r2SCAN+rVV10 run on ZrTiSe2Te2 (space group P3m1, No. 156), at 3 GPa finished: density of electronic states g(E) within roughly 0.2 eV on either side of the Fermi level = 0.297 states/eV per atom
MACE-MPA-0 (machine-learned potential) run on 87R-SiC, -1.5% uniaxial strain parallel to [1-100] finished: E_strain = 3.012 meV atom⁻¹, σ (uniaxial, tension positive) = -6.073 GPa
PBEsol+D3 run on CsKMgPb (space group Amm2, No. 38) (remark: doubtful: it includes the strain energy of another functional's geometry) finished: relative total energy (P21/m phase taken as zero) = 11.31 meV atom⁻¹
GLLB-SC run on CsSrCO3F (space group P-6m2, No. 187), -1% isotropic strain within the (11-20) plane (remark: doubtful) finished: orientationally averaged effective hole mass (harmonic average) = 3.269 m₀
r²SCAN run on Mg4In4Al (space group Cm, No. 8) finished: formation energy from the elements = -0.05 eV atom⁻¹
HSE06 run on NaBrF (space group I4/mmm, No. 139) finished: formation energy from the elements = -1.78 eV atom⁻¹
GW (G0W0 from HSE06) run on CuGaP2Se6 (space group P-31c, No. 163) finished: computed direct gap Eg,dir = 1.369 eV
MACE-MPA-0 (machine-learned potential) run on OsNiF6 (space group R-3, No. 148) finished: softest optical mode frequency at q = 0 (negative if unstable) = 134.2 cm^-1